Simulation summary

Within TASK, a regular Si–Si bond with a single additional O atom, near the SiO2/unstrained Si0.25Ge0.75(001) interface (0.7 Å into the Si0.25Ge0.75 from interface 2) (remark: one site in one model; shallow levels aren't counted) is found to have an equilibrium defect charge state across the full band gap of Si0.25Ge0.75 of 0.00 e.